Calculations on CuZnP2O7 (C2) with r²SCAN+rVV10 yield a calculated largest energy gap near the Fermi level of 2.682 eV and a calculated energy gap between occupied and unoccupied states of 1.138 eV.
Calculations on a sheet of MnCr2O8 (P-3) (1 layer) with r²SCAN+rVV10 yield an E_vac − E_CBM of 7.15 eV.
Calculations on CaLa₂Ni₂ (100) (Cmmm) (film thickness 4.1 Å) with r2SCAN yield a density of states within about 0.2 eV of the Fermi energy of 0.765 states/eV per atom.
With MACE-MPA-0 (machine-learned potential), we obtain for the neutral Al vacancy (next to 3 As and 1 Sb) in Al₃AsSb₂ (P6₃mc) (48-atom cell, chemical potentials of the pure elements) a defect formation energy of 2.29 eV.